According to DD-PBE0 on HSE06 geometries, the (Nb$_{\mathrm{Hf}}$–C$_{\mathrm{O}}$) defect complex in baddeleyite-type hafnium dioxide (charge 0, spin 1/2, on the O site with 4 Hf at a mean 2.20 Å, about C1 symmetry, nucleus: Nb with 6 O at 1.95 to 2.30 Å and 1 C at 2.00 Å, part of the defect, 2.0 Å from the atom with the most spin) (remark: not checked against measurements; this charge is never the stable one) has a quadrupole coupling eQVzz/h of ⁹³Nb of 100 MHz.